First-principles data

r2SCAN run on triclinic La₂O₆Te [P1] finished: magnetization M = 0.0 μB per atom
r²SCAN+U+rVV10 run on columbite-type Nb₂NiO₆ finished: bulk modulus B = 172 GPa
r²SCAN+rVV10 run on tetragonal Ba₄Bi₂Te (211) [I-42d] (remark: perhaps lowered by a distortion) finished: surface formation energy = 0.6 J/m²
HSE06 run on InAs3O6 [P-1] finished: magnetization M = 0.0 μB per atom
r2SCAN run on cubic CoSiTi [F-43m] finished: volume = 14 Å³/atom
r2SCAN run on rhombohedral Ir₃Os₂Pd₂ (0001) [R-3m] finished: work function = 4.8 eV
r2SCAN run on tetragonal Ag₄Au₁₁Ni [I4/mmm] finished: volumetric mass density = 16.20 g cm⁻³, energy above the convex hull of competing phases = 38 meV/atom, E_coh = 3.38 eV atom⁻¹, total DOS at the Fermi energy = 0.27 per eV per atom
r²SCAN+rVV10 run on monoclinic BeBi₂O₉TaV [Cm] finished: ΔEf = -2.3 eV atom⁻¹
r2SCAN run on Cs30CdGe32 [P2], (010) surface finished: surface formation energy = 0.2 J/m²
the RPA on parting layers (on PBEsol's orbitals, with r²SCAN+rVV10's spacing and relaxation) run on hexagonal LiNSn [P6₃mc] finished: exfoliation energy in the random phase approximation = 60.7 meV Å⁻²
HSE06 with spin-orbit coupling where it matters, at 300 K run on cubic Hg₃MgTe₄ [P-43m] finished: m*_DOS,h (HSE06) = 0.77 m_0
r²SCANh run on orthorhombic BrCd₂PSe₂Zn₂ [P222₁] finished: volume = 26 Å³/atom
r2SCAN run on tetragonal AuPbPd₂ [P4/mmm] finished: theoretical bandgap energy = 0.0 eV
PBEsol run on NaLi2Sc4W3Mo2Co2 [P4/mmm] (remark: the magnetic order is undecided) finished: maximum local magnetic moment = 0.43 μ_B, magnetisation μ0M = 0.00 T, magnitude of the spin polarisation of the Fermi-level density of states = 0.00 %, FM stabilisation energy against the most favourable competing order = 0.0 meV per magnetic atom
r2SCAN run on orthorhombic CuLaNi₂SeSi₅Y₂ [Pmmn] finished: ΔEf = -1.0 eV atom⁻¹
r²SCAN+rVV10 run on monoclinic C₃Hf₃Sc [P2/m] finished: G-modulus = 134 GPa, elastic modulus = 321 GPa